| Crystal | Space group | Case | Method | Remark | ΔE$_{sub}$ [eV] |
|---|---|---|---|---|---|
| AuCu$_{3}$ | P6$_{3}$/mmc | Co$_{Cu}$ defect, 1/18 substitution | r2SCAN meta-GGA | - | 0.6 |
| Fe$_{2}$PtNi | I4/mmm | Zn$_{Fe}$ defect, 1/16 substitution | HSE06 hybrid DFT | doubtful: it includes the strain energy of another functional's geometry | -0.5 |
| Ga5AlP4As2 | Pm | N substituting for P (site 1 of 4), 1 in 8 | HSE06 hybrid DFT | doubtful: it includes the strain energy of another functional's geometry | 1.5 |
| NaCl-type scandium monoselenide | - | Bi$_{Sc}$ defect, 1/16 substitution | DFT-LDA | doubtful: it includes the strain energy of another functional's geometry | 5.8 |
| NbWIrO$_{9}$ | P3 | N$_{O}$ defect (next to 1 Ir and 1 W), 1/27 substitution | DFT-LDA | doubtful: it includes the strain energy of another functional's geometry | 3.4 |
| YFeAl4 | Pmma | Ti substituting for Y, 1 in 4 | SevenNet-l3i5 (machine-learned potential) | - | 1.2 |
| L12 VCo$_{3}$ | - | Sb$_{Co}$ defect, 1/24 substitution | DFT (PBEsol) | - | 0.8 |
| A15 trimolybdenum silicide | - | Na$_{Mo}$ defect, 1/24 substitution | r2SCAN meta-GGA | - | 3.4 |
| sulphur trioxide | P2$_{1}$/c | Se$_{S}$ defect, 1/8 substitution | r²SCAN+D3(BJ) | - | 3.1 |
| delafossite YCuO$_{2}$ | R-3m | Hg$_{Cu}$ defect, 1/7 substitution | r2SCAN meta-GGA | - | 1.7 |
| Al$_{2}$B$_{3}$As$_{3}$Sb$_{2}$ | C2 | Ge$_{Al}$ defect (site 2 of 2), 1/10 substitution | DFT-LDA | doubtful: it includes the strain energy of another functional's geometry | 1.3 |
| Sr2MgGa3Al4 | C222 | Ca substituting for Sr, 1 in 6 | DFT (PBEsol) | - | 0.2 |
| SnSi9 | Cm | P substituting for Si (site 1 of 5), 1 in 27 | r2SCAN meta-GGA | - | 0.4 |
| GeSiC | P1 | Sb substituting for Ge (site 3 of 4), 1 in 8 | r²SCAN+SOC | doubtful: it includes the strain energy of another functional's geometry | 1.2 |
| Ti$_{4}$AuInC$_{2}$ | P-6m2 | Al$_{In}$ defect, 1/4 substitution | r2SCAN meta-GGA | - | 0.0 |
| ordered In$_{0.5}$Al$_{0.5}$P | Pm | Mg$_{In}$ defect (site 3 of 3), 1/6 substitution | DFT (PBEsol) | - | 0.3 |
| delta-WN | P-6m2 | B substituting for N, 1 in 18 | HSE06 hybrid DFT | doubtful: the cells may differ in a second way, such as a distortion that only some of them made, so their differences needn't come from the stated change | -2.0 |
| Mo$_{3}$Ir | Pm-3n | Re$_{Ir}$ defect, 1/8 substitution | GAM | doubtful: it includes the strain energy of another functional's geometry | 0.2 |
| Ba2AuSn3 | Fmmm | Pd substituting for Au, 1 in 4 | DFT (PBEsol) | - | -0.1 |
| Y2AuCuSi2 | P-6m2 | Zn substituting for Cu, 1 in 4 | PET-OMat-S (machine-learned potential) | - | 0.0 |
| Nb5Si3 | P63/mcm | Pb substituting for Si, 1 in 12 | r²SCAN-L | doubtful: it includes the strain energy of another functional's geometry | 2.9 |
| NaAg$_{3}$TiTe$_{4}$ | P-43m | Hg$_{Ag}$ defect, 1/12 substitution | DFT (PBEsol) | - | 0.6 |
| GaSiTe$_{4}$ | I-4 | Al$_{Ga}$ defect, 1/8 substitution | DFT (PBEsol) | - | -0.2 |
| monoclinic Cu$_{2}$SiS$_{3}$ | - | Mo$_{Si}$ defect, 1/6 substitution | r²SCAN+D3(BJ)-ATM | - | 0.8 |
| TbCu4In | F-43m | Zn substituting for Cu, 1 in 16 | r2SCAN meta-GGA | doubtful: it includes the strain energy of another functional's geometry | 0.2 |
| InAl5Sb6 | P3m1 | Ge substituting for In, 1 in 4 | vdW-DF2 | doubtful: it includes the strain energy of another functional's geometry | 0.7 |
| TiTaCo$_{3}$Cu | R3m | Zr$_{Ti}$ defect, 1/4 substitution | r2SCAN meta-GGA | - | 0.1 |
| diamond (carbon) | - | Ni$_{C}$ defect, 1/54 substitution | DFT (PBEsol) | doubtful | 7.4 |
| ε-iron monosilicide | P2$_{1}$3 | W$_{Fe}$ defect, 1/16 substitution | DFT-LDA | doubtful: it includes the strain energy of another functional's geometry | 1.8 |
| In$_{2}$Ga$_{4}$Te$_{5}$Se | - | Sb$_{Te}$ defect (site 3 of 5) in a sheet, 1/15 substitution | r²SCAN+D4 | doubtful | 1.6 |
| CaYZn10 | Pmmm | Hg substituting for Zn (site 2 of 5), 1 in 20 | SevenNet-l3i5 (machine-learned potential) | - | 0.1 |
| vanadium ditelluride | P-3m1 | Sn$_{V}$ defect, 1/9 substitution | HSE06 hybrid DFT | doubtful: it includes the strain energy of another functional's geometry | 1.7 |